Computed values

When ZnO (P63mc) with F on 2.08% of the O sites (8.8×10²⁰ cm⁻³) (periodic array of neutral dopants, at the undoped r2SCAN lattice, no spin-orbit coupling) is calculated with HSE06 on r²SCAN geometries (remark: not checked against measurements), the rigid-band EF − E_CBM of the pure host at equal electron concentration is 1.011 eV and the electronic density of states at EF from the undoped band structure, rigidly filled with the same number of conduction electrons is 1.7e+21 per eV per cm³.

When SnO2:F (P42/mnm, 3.12% of the O sublattice, [F] = 1.7×10²¹ cm⁻³) (periodic array of neutral dopants, at the undoped r2SCAN lattice, no spin-orbit coupling) is calculated with LAK on r²SCAN geometries (remark: not checked against measurements), the EF relative to the CB edge is 1.515 eV.

We ran TASK on r²SCAN geometries on 3C-SiC (F-43m) with Bi on 1.56% of the C sites (7.6×10²⁰ cm⁻³) (periodic array of neutral dopants, at the undoped r2SCAN lattice, no spin-orbit coupling) (remark: not checked against measurements) and found that its EF − EC (undoped host with the same number of electrons in jellium) is 0.451 eV.

When InP:S (F-43m, [S] = 1.2×10²¹ cm⁻³, 6.25% of the P sublattice) (periodic array of neutral dopants, at the undoped r2SCAN+rVV10 lattice, no spin-orbit coupling) is calculated with HSE06 on r²SCAN geometries (remark: not checked against measurements; the sampled k-points may miss some valleys), the EF − EC (undoped host with the same number of electrons in jellium) is 1.104 eV.